Calculated properties

formula  space group  theory  hole-band spin splitting [meV]  valence-band spin-splitting constant [eV Å]  conduction-band spin splitting Δc [meV]  linear spin-splitting coefficient of the conduction band [eV Å]
YAgCs2Br6  Fm-3m, No. 225  r2SCAN+SOC  0.00  0.00  0.00  0.00